Relaxed structures from a DFT study of these cases:
- an O dangling bond (backed by three Hf) with F in place of the O near the interface of amorphous HfO2 on monolayer WS2
- an O dangling bond (backed by three Hf) near the interface of amorphous HfO2 on monolayer WS2

They can include metastable forms and reference structures, such as a clean host or a free molecule. Learned potentials proposed many of the starting structures, and made any amorphous part.

A periodic cell (FH7Hf46O95S32W16), relaxed in r2SCAN+rVV10:
197
Lattice="12.6808 0 0 0 10.9819 0 0 0 19.6542" pbc="T T T"
S 1.333 1.437 1.521
S 4.482 1.443 1.52
S 7.654 1.435 1.49
S 10.851 1.441 1.521
S 2.906 4.177 1.542
S 6.069 4.176 1.504
S 9.263 4.16 1.5
S 12.437 4.167 1.509
S 1.339 6.922 1.498
S 4.476 6.94 1.53
S 7.655 6.925 1.471
S 10.847 6.909 1.463
S 2.923 9.688 1.507
S 6.069 9.686 1.518
S 9.252 9.696 1.478
S 12.445 9.685 1.47
W 9.247 6.011 3.031
W 7.664 8.753 3.036
W 10.852 8.751 3.011
W 2.907 0.524 3.091
W 6.076 0.527 3.076
W 9.244 0.524 3.055
W 12.43 0.509 3.072
W 1.326 3.26 3.101
W 4.498 3.267 3.091
W 7.664 3.266 3.055
W 10.846 3.271 3.082
W 2.911 6.013 3.09
W 6.084 6.015 3.06
W 12.429 6.009 3.054
W 1.334 8.755 3.052
W 4.497 8.765 3.084
S 1.307 1.418 4.649
S 7.663 1.443 4.63
S 10.818 1.423 4.634
S 6.096 4.192 4.631
S 9.245 4.196 4.621
S 12.42 4.2 4.645
S 1.322 6.932 4.634
S 4.51 6.929 4.642
S 7.676 6.933 4.605
S 10.823 6.929 4.58
S 9.264 9.643 4.565
S 12.424 9.642 4.596
S 2.904 9.665 4.643
S 6.099 9.67 4.637
S 4.498 1.435 4.655
S 2.921 4.185 4.665
H 8.98 10.1 6.705
H 11.233 7.433 6.98
H 8.974 3.405 7.18
O 2.466 2.044 7.255
O 11.855 10.654 7.287
O 12.022 2.571 7.355
H 6.263 5.421 7.433
O 12.104 7.508 7.389
O 9.108 10.777 7.379
Hf 10.682 1.192 7.568
O 1.559 4.758 7.636
O 6.687 6.287 7.564
O 3.611 6.607 7.658
O 5.297 3.867 7.812
O 4.277 9.788 7.842
O 8.903 2.807 7.945
O 1.874 9.775 7.987
Hf 3.07 0.521 8.346
O 5.142 1.086 8.29
Hf 3.561 4.712 8.295
Hf 1.003 2.849 8.363
O 10.979 4.976 8.368
Hf 12.619 9.283 8.427
O 7.537 8.957 8.505
Hf 0.071 5.815 8.591
Hf 6.56 2.587 8.685
Hf 3.22 8.214 8.652
Hf 5.95 10.194 8.869
O 1.264 7.506 9.085
O 7.469 0.667 9.281
O 1.004 1.107 9.321
Hf 7.176 7.017 9.28
O 9.088 6.421 9.45
O 10.674 8.833 9.439
Hf 9.07 10.043 9.432
O 10.43 0.715 9.469
O 2.947 3.186 9.613
O 7.443 4.403 9.591
Hf 9.576 4.388 9.637
O 5.27 8.069 9.59
O 0.553 4.249 9.923
O 3.679 5.534 10.185
O 3.134 0.18 10.35
O 0.408 9.698 10.384
O 12.159 6.534 10.478
O 5.923 2.535 10.555
O 11.09 3.176 10.609
O 3.03 8.287 10.78
O 5.757 10.552 10.803
O 8.413 8.522 10.88
O 8.526 2.647 11.046
Hf 10.184 7.338 10.973
O 6.473 6.214 11.125
Hf 1.13 0.52 11.216
Hf 0.849 7.933 11.202
Hf 4.592 6.966 11.308
O 8.849 10.913 11.347
Hf 10.278 1.556 11.357
O 10.222 5.324 11.412
Hf 7.073 1.054 11.45
Hf 2.924 3.983 11.475
Hf 6.829 4.156 11.595
Hf 12.168 4.657 11.662
Hf 4.004 10.18 11.884
O 1.484 5.41 11.995
O 1.76 2.297 12.12
O 12.008 0.751 12.24
O 11.606 8.256 12.163
O 4.869 4.229 12.318
O 5.202 8.586 12.518
O 2.04 10.231 12.512
Hf 8.23 9.281 12.788
O 9.253 7.38 13.032
O 4.512 0.636 13.067
O 6.845 2.425 13.083
O 8.177 4.679 13.09
O 3.734 6.521 13.146
O 1.498 7.872 13.056
O 7.1 10.859 13.202
O 9.774 1.692 13.342
O 12.279 3.575 13.403
O 9.913 9.82 13.576
O 2.768 4.014 13.715
O 12.172 6.152 13.699
Hf 1.765 6.059 14.015
Hf 11.034 7.94 14.101
Hf 11.142 0.358 14.189
Hf 1.307 2.588 14.17
O 6.016 5.942 14.231
Hf 8.521 3.017 14.339
Hf 4.976 7.712 14.349
O 7.161 8.307 14.427
Hf 1.586 9.445 14.405
Hf 5.881 0.908 14.459
Hf 4.628 4.46 14.474
Hf 8.048 6.29 14.451
O 12.233 9.59 14.572
O 1.707 0.54 14.694
O 3.546 9.101 14.852
O 4.785 2.506 15.17
Hf 11.55 4.778 15.22
O 9.988 6.184 15.195
O 12.423 1.746 15.383
O 0.929 4.554 15.357
O 1.346 7.527 15.4
O 10.174 3.263 15.507
O 3.44 5.844 15.492
O 7.529 1.754 15.587
O 7.816 4.548 15.573
O 5.696 10.32 15.689
O 10.156 0.513 15.876
O 9.965 8.705 15.945
O 2.263 2.59 16.136
O 5.211 7.79 16.379
O 11.992 6.51 16.485
O 5.291 4.51 16.633
O 7.858 6.995 16.591
Hf 7.005 8.914 16.563
Hf 1.282 0.72 16.744
O 1.643 9.669 16.664
Hf 3.864 9.506 16.871
Hf 11.217 2.082 17.085
Hf 4.238 2.448 17.136
O 11.826 4.069 17.203
Hf 10.209 7.117 17.186
O 3.335 0.528 17.331
Hf 1.229 3.975 17.326
Hf 0.854 7.716 17.283
Hf 7.21 5.067 17.393
Hf 10.29 10.16 17.43
O 8.084 10.406 17.352
O 12.077 0.127 17.454
Hf 3.812 5.978 17.475
Hf 7.747 1.506 17.557
O 3.054 7.909 17.834
O 1.651 5.904 17.885
O 5.797 1.539 17.951
O 11.691 8.473 17.955
O 0.555 2.206 18.05
O 3.26 3.984 18.082
O 9.745 1.27 18.243
O 7.798 3.398 18.17
O 9.193 5.616 18.232
O 5.607 9.418 18.157
O 5.669 6.103 18.547
F 9.261 8.481 18.483
H 9.588 4.839 18.645
H 5.814 10.271 18.567
H 5.837 6.917 19.038

A periodic cell (FH7Hf46O95S32W16), relaxed in HSE06+D3(BJ):
197
Lattice="12.6808 0 0 0 10.9819 0 0 0 19.6542" pbc="T T T"
S 1.276 1.412 1.526
S 4.432 1.416 1.524
S 7.608 1.411 1.509
S 10.794 1.418 1.54
S 2.852 4.15 1.54
S 9.211 4.141 1.52
S 12.378 4.144 1.52
S 6.021 4.151 1.515
S 1.281 6.897 1.505
S 4.427 6.913 1.532
S 7.607 6.902 1.493
S 10.791 6.889 1.487
S 2.867 9.662 1.511
S 6.019 9.66 1.525
S 9.195 9.671 1.503
S 12.384 9.662 1.486
W 9.194 5.989 3.041
W 1.279 8.731 3.045
W 7.609 8.73 3.043
W 10.797 8.729 3.021
W 2.854 0.5 3.08
W 6.023 0.501 3.071
W 9.191 0.5 3.065
W 12.378 0.486 3.072
W 1.273 3.236 3.09
W 4.444 3.242 3.078
W 7.611 3.243 3.058
W 10.792 3.249 3.084
W 2.858 5.987 3.075
W 6.029 5.99 3.058
W 12.376 5.986 3.054
W 4.442 8.74 3.073
S 1.262 1.397 4.629
S 4.443 1.412 4.63
S 7.605 1.418 4.618
S 10.772 1.402 4.623
S 2.867 4.161 4.635
S 6.035 4.166 4.612
S 9.191 4.171 4.613
S 12.373 4.176 4.627
S 1.275 6.908 4.61
S 4.451 6.904 4.617
S 7.617 6.908 4.596
S 10.775 6.907 4.577
S 2.85 9.642 4.618
S 6.037 9.646 4.62
S 9.206 9.619 4.564
S 12.375 9.62 4.583
H 9.021 10.109 6.694
H 11.288 7.433 6.933
O 2.482 2.038 7.25
H 8.995 3.404 7.162
O 11.877 10.659 7.281
O 12.043 2.57 7.356
O 12.14 7.516 7.369
O 9.138 10.775 7.375
H 6.294 5.427 7.458
Hf 10.708 1.194 7.563
O 1.588 4.765 7.642
O 6.731 6.284 7.575
O 3.627 6.612 7.678
O 5.322 3.882 7.831
O 4.296 9.8 7.846
O 8.932 2.813 7.926
O 1.894 9.783 7.977
Hf 3.085 0.525 8.341
O 5.165 1.093 8.286
Hf 3.586 4.723 8.316
Hf 1.029 2.857 8.354
O 10.997 5.006 8.357
Hf 12.64 9.288 8.417
O 7.557 8.974 8.513
Hf 0.093 5.824 8.587
Hf 3.236 8.23 8.645
Hf 6.581 2.594 8.689
Hf 5.97 10.212 8.866
O 1.276 7.525 9.081
O 7.49 0.671 9.281
O 1.046 1.121 9.322
Hf 7.202 7.04 9.279
O 10.7 8.833 9.43
Hf 9.098 10.048 9.428
O 10.45 0.718 9.463
O 9.101 6.423 9.461
O 2.954 3.205 9.619
O 7.487 4.375 9.599
Hf 9.611 4.399 9.627
O 5.294 8.077 9.584
O 0.542 4.253 9.899
O 3.718 5.521 10.208
O 3.161 0.177 10.347
O 0.432 9.713 10.373
O 12.2 6.541 10.48
O 5.956 2.535 10.56
O 11.098 3.183 10.613
O 3.054 8.286 10.762
O 5.784 10.553 10.8
O 8.454 8.527 10.882
Hf 10.218 7.34 10.964
O 8.548 2.633 11.067
O 6.489 6.207 11.103
Hf 1.167 0.525 11.212
Hf 0.874 7.955 11.195
Hf 4.619 6.979 11.297
O 8.877 10.913 11.343
Hf 10.302 1.557 11.355
O 10.261 5.334 11.399
Hf 7.102 1.053 11.451
Hf 2.978 3.973 11.496
Hf 6.865 4.15 11.598
Hf 12.201 4.658 11.654
Hf 4.037 10.192 11.884
O 1.519 5.373 11.997
O 1.805 2.291 12.127
O 12.04 0.761 12.229
O 11.638 8.256 12.153
O 4.916 4.207 12.338
O 5.207 8.585 12.517
O 2.071 10.226 12.501
Hf 8.274 9.286 12.788
O 9.288 7.388 13.031
O 1.54 7.863 13.041
O 4.559 0.644 13.058
O 6.885 2.418 13.089
O 8.208 4.679 13.094
O 3.775 6.505 13.136
O 7.132 10.854 13.195
O 9.815 1.692 13.34
O 12.32 3.581 13.398
O 9.954 9.821 13.573
O 2.81 4.009 13.721
O 12.209 6.155 13.699
Hf 1.799 6.055 14.003
Hf 11.069 7.946 14.089
Hf 11.186 0.359 14.176
Hf 1.341 2.59 14.167
O 6.055 5.946 14.231
Hf 8.563 3.019 14.336
Hf 5.003 7.704 14.343
O 7.191 8.307 14.418
Hf 1.622 9.439 14.396
Hf 5.922 0.915 14.452
Hf 4.667 4.465 14.475
Hf 8.086 6.294 14.454
O 12.274 9.592 14.546
O 1.732 0.533 14.688
O 3.58 9.098 14.847
O 4.825 2.507 15.176
Hf 11.592 4.784 15.215
O 10.032 6.197 15.191
O 0.969 4.549 15.35
O 12.461 1.746 15.374
O 1.366 7.527 15.385
O 10.217 3.271 15.492
O 3.48 5.855 15.482
O 7.568 1.758 15.583
O 7.859 4.555 15.572
O 5.728 10.328 15.683
O 10.208 0.513 15.864
O 10.034 8.703 15.941
O 2.295 2.581 16.129
O 5.24 7.802 16.372
O 12.032 6.486 16.506
O 5.325 4.521 16.626
O 7.89 7.005 16.584
Hf 7.024 8.923 16.554
Hf 1.32 0.716 16.735
O 1.683 9.664 16.652
Hf 3.893 9.5 16.863
Hf 11.259 2.076 17.071
Hf 4.272 2.437 17.134
O 11.869 4.053 17.19
Hf 10.259 7.122 17.185
O 3.366 0.525 17.328
Hf 1.265 3.967 17.318
Hf 0.896 7.705 17.274
O 8.125 10.404 17.33
O 12.115 0.129 17.449
Hf 7.248 5.071 17.389
Hf 10.333 10.164 17.415
Hf 3.845 5.97 17.469
Hf 7.784 1.506 17.551
O 3.084 7.902 17.824
O 5.835 1.54 17.949
O 1.698 5.893 17.877
O 11.745 8.464 17.947
O 0.596 2.2 18.038
O 3.295 3.976 18.067
O 5.634 9.438 18.147
O 9.779 1.266 18.224
O 7.832 3.399 18.155
O 9.222 5.629 18.235
O 5.697 6.085 18.549
F 9.328 8.5 18.485
H 5.829 10.299 18.535
H 9.609 4.857 18.654
H 5.865 6.859 19.092
